| Formula | Case | Functional | Remark | Result |
|---|---|---|---|---|
| antiparallel bilayer of PtSe2 on ZrS2 in AbC CbA stacking | sites lettered from the bottom, anions in capitals, strained to a common lattice | optB86b-vdW | not checked against measurements; sensitive to the choice of valence shells | E − E(AbC AcB) 77.16 meV per unit cell; distance from the top atomic plane of the lower layer to the bottom atomic plane of the upper layer 3.548 Å |
| antiparallel SnSe2 bilayer at the midpoint of the sliding path from AbC AcB to AbC BaC | sites lettered from the bottom, anions in capitals | optB86b-vdW | not checked against measurements; sensitive to the choice of valence shells | E − E(AbC AcB) 25.27 meV per unit cell; distance from the top atomic plane of the lower layer to the bottom atomic plane of the upper layer 3.073 Å |
| double-layer PtSe2 with a 180° interlayer rotation and atomic planes stacked AbC CbA from bottom to top | at +4% biaxial strain, sites lettered from the bottom, anions in capitals | HSE06-D3(BJ) on r2SCAN+rVV10 geometries | not checked against measurements; sensitive to the layer spacing, which this method didn't relax | E − E(AbC AcB) 255.80 meV per unit cell |
| double-layer ZrSe2 with a 180° interlayer rotation and atomic planes stacked AbC CbA from bottom to top | at +2% biaxial strain, sites lettered from the bottom, anions in capitals | r2SCAN+rVV10 | not checked against measurements | E − E(AbC AcB) 69.83 meV per unit cell; distance from the top atomic plane of the lower layer to the bottom atomic plane of the upper layer 3.710 Å |
| antiparallel bilayer of PtS2 with its upper layer shifted 5/12 of the cell's long diagonal from AbC CbA stacking | at -2% biaxial strain, sites lettered from the bottom, anions in capitals, AbC AcB is at 1/3 | r2SCAN+rVV10 | not checked against measurements | E − E(AbC AcB) 11.21 meV per unit cell; distance from the top atomic plane of the lower layer to the bottom atomic plane of the upper layer 3.068 Å; electrostatic potential step Δφ across the slab (vacuum above minus below) 55.3 mV |
| an antiparallel bilayer of SnSe2 on HfSe2 in AbC BaC stacking | sites lettered from the bottom, anions in capitals, strained to a common lattice | HSE06-D3(BJ) on r2SCAN+rVV10 geometries | not checked against measurements; sensitive to the layer spacing, which this method didn't relax | E − E(AbC AcB) 15.51 meV per unit cell |
| antiparallel bilayer of PtS2 on HfS2 with its upper layer shifted 7/12 of the cell's long diagonal from AbC CbA stacking | sites lettered from the bottom, anions in capitals, strained to a common lattice, AbC AcB is at 1/3 | r2SCAN+rVV10 | not checked against measurements | E − E(AbC AcB) 17.29 meV per unit cell; distance from the top atomic plane of the lower layer to the bottom atomic plane of the upper layer 3.105 Å; electrostatic potential step Δφ across the slab (vacuum above minus below) -114.7 mV |
| antiparallel bilayer of HfS2 with its upper layer shifted 1/6 of the cell's long diagonal from AbC CbA stacking | at +4% biaxial strain, sites lettered from the bottom, anions in capitals, AbC AcB is at 1/3 | r2SCAN+rVV10 | not checked against measurements | E − E(AbC AcB) 40.02 meV per unit cell; distance from the top atomic plane of the lower layer to the bottom atomic plane of the upper layer 3.406 Å; electrostatic potential step Δφ across the slab (vacuum above minus below) 1.6 mV |